First-principles data

Formula & Symmetry & System & Method & Remark & Result \\
\hline
Au$_2$Ag$_{12}$In$_5$ & - & (100) film, thickness: approx. 13 Å, indexing: ordered cell, substitution: Sn for outermost In & DFT-PBEsol & - & electronic density of states near the Fermi level (within about 0.2 eV) 0.348 states/eV per atom \\
Nb$_6$WRh(100) slab & I4/mmm & d$_{slab}$ = 9.1 Å & DFT-r2SCAN & - & electronic density of states near the Fermi level (within about 0.2 eV) 0.940 states/eV per atom \\
Sr$_2$AuZn$_4$Sn$_3$ & P$\bar{4}$m2 & neutral Sn vacancy defect (4-fold site), 30-atom cell, chemical potentials of the pure elements & DFT-PBEsol & - & E$_{form}$ 1.20 eV \\
Fe$_4$PtPd & P2/m & - & DFT-r2SCAN & doubtful & electronic density of states near the Fermi level (within about 0.4 eV) 0.754 states/eV per atom \\
SmPdP & P6$_3$/mmc & substitutional Cu on the Pd site, 1 of 8 replaced & MACE-MPA-0 (machine-learned potential) & - & substitutional energy 0.67 eV \\
HfTaSe & P4/nmm & - & DFT-r2SCAN & - & electronic density of states near the Fermi level (within about 0.4 eV) 0.520 states/eV per atom \\
TaPO5 & P4/nmm & neutral P vacancy, 28-atom cell & DFT-r2SCAN & - & mean outward relaxation of the nearest neighbours around the defect -0.099 angstrom; max. displacement of host atoms 0.223 angstrom \\
ZrSn$_2$S$_2$Se$_4$ & Cm & - & rSCAN & doubtful: it includes the strain energy of another functional's geometry & formation energy per atom -0.81 eV/atom \\
MgLa$_4$Cu & P4/mmm & - & r2SCAN+SOC & doubtful: it includes the strain energy of another functional's geometry & formation energy per atom -0.05 eV/atom \\
LN-type zinc metastannate & - & substitutional Ru on the Sn site, 1 of 8 replaced & DFT-PBEsol & - & M$_{tot}$ per cell 2.074 μ_B \\
BaCuSn & C2/m & (110) surface, 8.3 Å film & SevenNet-0 (machine-learned potential) & - & surface formation energy 0.71 J/m^2 \\
LuNiAl2 & Cmcm & (001) surface, 10.2 Å film & DFT-PBEsol & - & work function 4.05 eV \\